Simulation summary

At the SevenNet-0 (machine-learned potential) level, the hexagonal Au3 Zn1(112̄0) surface (space group No. 187) (7.3 Å film) shows a specific surface energy of 0.73 J/m².

According to optB86b-vdW, the monoclinic S3 Sc2(010) surface (space group No. 15) (21.7 Å film) (remark: doubtful: it includes the strain energy of another functional's geometry) has a specific surface energy of 0.67 J/m².

According to r2SCAN+SOC, the (110) surface of BaSr2Zn (space group P4mm) (11.4 Å film) (remark: doubtful: it includes the strain energy of another functional's geometry) has a specific surface energy of 0.43 J/m².

At the DFT (PBEsol) level, the trigonal Al1 In3 N3 P1(112̄0) surface (space group No. 156) (7.1 Å film) shows a specific surface energy of 0.65 J/m².

At the BEEF-vdW level, the (100) surface of ScNiSi3 (space group Cmmm) (3.8 Å film) (remark: doubtful: it includes the strain energy of another functional's geometry) shows a specific surface energy of 1.49 J/m².

According to DFT (r2SCAN), the hexagonal Se1 Ti1(112̄0) surface (space group No. 187) (8.4 Å film) has a specific surface energy of 1.26 J/m².

At the DFT (PBEsol) level, the orthorhombic Au1 In3(001) surface (space group No. 59) (18.1 Å film) shows a specific surface energy of 0.51 J/m².

According to HISS, the β-Na₂ThF₆(101̄0) surface (20.7 Å film) (remark: doubtful: it includes the strain energy of another functional's geometry) has a specific surface energy of 0.26 J/m².

At the DFT (r2SCAN) level, the tetragonal Al2 Ni3 Zn1(110) surface (space group No. 123) (4.1 Å film) shows a specific surface energy of 1.81 J/m².

At the hybrid DFT (HSE06) level, the (010) surface of CoCu7 (space group P21/m) (6.2 Å film) (remark: doubtful: it includes the strain energy of another functional's geometry) shows a specific surface energy of 1.52 J/m².

According to DFT (r2SCAN), the cubic ordered Mg₀.₅Zn₀.₅Ag(110) surface (space group No. 225) (9.0 Å film) has a specific surface energy of 0.96 J/m².

According to vdW-DF-C09, the monoclinic Mg2 Nb2 O7(010) surface (space group No. 12) (8.7 Å film) (remark: doubtful: it includes the strain energy of another functional's geometry) has a specific surface energy of 0.93 J/m².

At the r2SCAN+rVV10 level, the monoclinic Cu2 Ga1 Y2(100) surface (space group No. 15) (9.1 Å film) shows a specific surface energy of 1.40 J/m².

At the DFT (PBEsol) level, the α-BaCu₂S₂(001) surface (20.4 Å film) shows a specific surface energy of 0.72 J/m².

According to hybrid DFT (HSE06), the (001) surface of K2IrO4 (space group C2/m) (17.4 Å film) (remark: doubtful: it includes the strain energy of another functional's geometry) has a specific surface energy of 0.35 J/m².

At the hybrid DFT (HSE06) level, the cubic Co1 H6 K1 Rb2(110) surface (space group No. 225) (11.7 Å film) shows a specific surface energy of 0.39 J/m².